Computed values

PBEsol gives Cl3 K1 Na2 [Immm] a unit-cell parameter a of 4.084 Å, a unit cell dimension b of 5.917 Å, a unit-cell edge length c of 12.37 Å, a theoretical density of 2.127 g/cm3, a mean nearest-neighbor separation of 2.821 Å and a shortest interatomic contact of 2.767 Å.
r2SCAN gives hexagonal titanium diboride a unit-cell parameter a of 3.025 Å and a unit-cell edge length c of 3.223 Å. Experimentally, it has a = 3.028 Å (hexagonal).
PBE gives gallium(III) sulfide [R-3c] a unit-cell parameter a of 6.210 Å, a unit-cell edge length c of 16.82 Å, a theoretical density of 4.180 g/cm3, a mean nearest-neighbor separation of 2.415 Å and a shortest interatomic contact of 2.415 Å. Experimentally, Ga2S3 (hexagonal) has a density of 3.7 g/cm³.
r2SCAN predicts that ordered Mg₀.₄Zn₀.₆O [Imm2] has a unit-cell parameter a of 3.234 Å, a unit cell dimension b of 16.14 Å and a unit-cell edge length c of 4.521 Å.
PBEsol gives Ni substituting for Fe (site 1 of 2) in Bi1 Fe6 Ga1 [P-6m2] (1 in 18) a unit-cell parameter a of 5.307 Å, a unit-cell edge length c of 4.228 Å, an average bond length at the dopant site (12 nearest neighbors) of 2.624 Å and a volume change per atom of -0.222 %.
PBE predicts that Mg substituting for Li (site 2 of 2) in Ag1 Li2 Na1 S2 [P-4m2] (1 in 8) has a unit-cell parameter a of 4.388 Å, a unit-cell edge length c of 6.080 Å, an average bond length at the dopant site (4 nearest neighbors) of 2.612 Å and a volume change per atom of 2.946 %.
PBE predicts that VInB2O6 [R-3] has a unit-cell parameter a of 4.776 Å and a unit-cell edge length c of 15.22 Å.
PBEsol predicts that In1 Ni2 Sb1 [Pmn2₁] has a unit-cell parameter a of 3.843 Å, a unit cell dimension b of 6.098 Å, a unit-cell edge length c of 5.477 Å, a theoretical density of 9.159 g/cm3, a mean nearest-neighbor separation of 2.560 Å and a shortest interatomic contact of 2.511 Å.
PBEsol predicts that Ge substituting for Si (next to 1 Mo, 6 Si, 4 Ti and 1 W) in ordered TiW₀.₅Mo₀.₅Si₂ [Pmm2] (under +1.5% of biaxial strain in the (001) plane (on the ordered crystal's own axes), 12.5% Ge) has a unit-cell parameter a of 3.095 Å, a unit cell dimension b of 8.126 Å, a unit-cell edge length c of 4.661 Å, an average bond length at the dopant site (12 nearest neighbors) of 2.778 Å and a volume change per atom of 0.900 %.
PBE gives I substituting for Te (3-fold site) in Ni5 Te8 [P-3m1] (12.5% I) a unit-cell parameter a of 7.855 Å, a unit-cell edge length c of 5.458 Å and a volume change per atom of 2.432 %.
PBE predicts that wurtzite copper(I) chloride has a unit-cell parameter a of 3.831 Å, a unit-cell edge length c of 6.339 Å, a theoretical density of 4.081 g/cm3, a mean nearest-neighbor separation of 2.341 Å and a shortest interatomic contact of 2.341 Å. Experiment gives CuCl (P63mc) a = 3.91, c = 6.42 Å (wurtzite, high-temperature phase). Experiment gives CuCl (γ, zincblende, F-43m) a density of 4.14 g/cm³.
PBE+D3(BJ) gives As substituting for Se in Hf1 S5 Se1 Zr2 [P3m1] (1 in 4) a unit-cell parameter a of 3.629 Å, an average bond length at the dopant site (3 nearest neighbors) of 2.729 Å and a volume change per atom of -0.668 %.
PBE gives beta-tin nitride a unit-cell parameter a of 8.939 Å, a unit-cell edge length c of 3.472 Å, a theoretical density of 5.698 g/cm3, a mean nearest-neighbor separation of 2.052 Å and a shortest interatomic contact of 2.048 Å. In experiments on Sn3N4 (γ, spinel, Fd-3m), the density is 7.42 g/cm³.
PBE predicts that Ba1 Nb2 O6 Pb1 [P4/mmm] has a unit-cell parameter a of 5.804 Å and a unit-cell edge length c of 4.099 Å.
PBE+D3(BJ) gives ordered GaTe₀.₅Se₀.₅ [P6₃mc] a unit-cell parameter a of 3.935 Å, a unit-cell edge length c of 16.29 Å, a theoretical density of 5.263 g/cm3, a mean nearest-neighbor separation of 2.517 Å and a mean interlayer distance of 8.142 Å.
rVV10 gives Al substituting for Mo in molybdenite (molybdenum disulfide) [P6₃/mmc] (1 in 8) a unit-cell parameter a of 3.248 Å, a unit-cell edge length c of 12.28 Å, an average bond length at the dopant site (6 nearest neighbors) of 2.432 Å and a volume change per atom of 0.908 %.